| formula | system | theory | remark | quadrupolar coupling constant C<sub>Q</sub> of ¹¹⁵In [MHz] | spin-up minus spin-down electron count in the atom's Voronoi cell [electrons] |
|---|---|---|---|---|---|
| c-In<sub>2</sub>O<sub>3</sub> | zinc-titanium pair (ZnIn–TiIn), charge +1, spin 1/2, on the In site with 6 O at a mean 2.19 Å and the In site with 6 O at a mean 2.19 Å, about C1 symmetry, nucleus: In with 6 O at 2.12 to 2.29 Å, 4.79 Å from the atom with the most spin | DD-PBE0 on HSE06 geometries | a lower, rearranged state exists | -117 | 0.000 |